Simulation summary

diamond cubic silicon, Cl substitutional (Cl_Si), charge +2, spin 1/2, about C2v symmetry, nucleus: Si with 4 Si at 2.35 to 2.37 Å, 3.54 Å from the atom with the most spin, mean of 4 alike / DD-PBE0 on HSE06 geometries / net unpaired spin inside the atomic Voronoi polyhedron: 0.011 electrons
monoclinic hafnium oxide (space group P21/c), Mo in an interstitial position (Mo_i), charge -1, spin 1/2, about C1 symmetry, nucleus: Hf with 7 O at 2.04 to 2.25 Å, 5.28 Å from the atom with the most spin / DD-PBE0 on HSE06 geometries / net unpaired spin inside the atomic Voronoi polyhedron: 0.006 electrons
4H-silicon carbide, silicon–carbon divacancy (V_Si–V_C), 4H polytype, charge +1, spin 3/2, on the hexagonal site of C and the hexagonal site of Si, about C3v symmetry, nucleus: Si with 4 C at 1.88 to 1.89 Å, 4.61 Å from the atom with the most spin, mean of 3 alike / PBEsol on HSE06 geometries (remark: a state with opposed spins is lower; not HSE06's ground state; not a gapped ground state in this method) / net unpaired spin inside the atomic Voronoi polyhedron: 0.008 electrons
beta-Si3N4 (space group P63/m), Fe on Si's site, charge -1, spin 5/2, about Cs symmetry, nucleus: Si with 4 N at 1.68 to 1.75 Å, 3.05 Å from the atom with the most spin, mean of 2 alike / DD-PBE0 on HSE06 geometries / net unpaired spin inside the atomic Voronoi polyhedron: 0.014 electrons
alpha-quartz SiO2 (space group P3221), B on Si's site next to Mg on Si's site, charge 0, spin 1/2, about C1 symmetry, nucleus: Si with 4 O at 1.59 to 1.72 Å, 2.43 Å from the atom with the most spin / HSE06 / net unpaired spin inside the atomic Voronoi polyhedron: 0.002 electrons / atomic s spin population ρ_s (PAW sphere): -0.001 electrons / site-projected net spin of p character (PAW sphere): -0.002 electrons / d-projected spin magnetization within the atom's PAW sphere: 0.002 electrons